Compound	System	Theory	Remark	Result
bare W(110)	reaction Si2Cl6 → Si(SiCl3)Cl2* + Cl* at a full inhibitor layer of (dimethylamino)trimethylsilane (bound by SiMe3(NMe2) → SiC5H14N* + ½ H2; 2.0 per nm²), 1.48 nm² cell, gas at 10 Pa	transition-state theory on rev-vdW-DF2//r2SCAN+rVV10	not checked against measurements; from a constrained structure, not a true saddle; other bonds change too; the inhibitors move aside, over an unknown barrier; the top may be a constrained point on the way into the layer; with estimated vibrations	log10 of the reverse rate constant in s⁻¹ at 400 °C -16.1
bare TiN(100) surface	reaction [C4H9O3P]H* + RuO4 → [C4H9O3P]ORuO2(OH)* at a full inhibitor layer of butylphosphonic acid (bound by BuPO3H2 → PC4H10O3* + ½ H2; 5.6 per nm²), 1.78 nm² cell, gas at 10 Pa	transition-state theory on optB88-vdW//r2SCAN+rVV10	not checked against measurements; an unconfirmed saddle; its electronic state is in doubt; with estimated vibrations	log10 of the reverse rate constant in s⁻¹ at 250 °C -5.8; lg of the reactive collision probability at the surface at 250 °C -10.8
Mo(110) (clean surface)	reaction Mo(NtBu)2(NMe2)2 → Mo(NtBu)2(NMe2)* + NMe2* (Mo(NtBu)2(NMe2)2 = bis(tert-butylimido)bis(dimethylamido)molybdenum) at a full inhibitor layer of pyridine (bound by pyridine → C5H4N* + ½ H2; 4.6 per nm²), less one molecule per cell,, 1.54 nm² cell, gas at 10 Pa	transition-state theory on r2SCAN+rVV10	not checked against measurements; from a constrained structure, not a true saddle; the top may be a constrained point on the way into the layer; with estimated vibrations	log10 of the reverse rate constant in s⁻¹ at 250 °C -2.2; lg of the reactive collision probability at the surface at 250 °C -23.2
Ru(0001) (clean surface)	reaction HfCp(NMe2)3 → C11H22HfN3* + H* (by C-H scission; HfCp(NMe2)3 = (cyclopentadienyl)tris(dimethylamido)hafnium) at a full inhibitor layer of benzaldehyde (bound by benzaldehyde → C7H5O* + ½ H2; 2.5 per nm²), 1.57 nm² cell, gas at 10 Pa	transition-state theory on optB88-vdW//r2SCAN+rVV10	not checked against measurements; a product has no bond to the surface, and might desorb; with estimated vibrations	log10 of the reverse rate constant in s⁻¹ at 250 °C 9.0
amorphous Si$_{3}$N$_{4}$ surface with 4.3 NH$_{2}$ nm⁻² and 4.3 NH nm⁻²	reaction aniline → NHPh* + H* (by N-H scission, opening one of the surface's Si-N bonds), 1.16 nm² cell, gas at 10 Pa	transition-state theory on optB88-vdW//r2SCAN+rVV10	r2SCAN+rVV10 missed its lab check on sticking probabilities; its edge-sharing tetrahedra may be unusually reactive; one patch of a glass that a learned potential made; the slab has a lower form	log10 of the reverse rate constant in s⁻¹ at 250 °C 0.1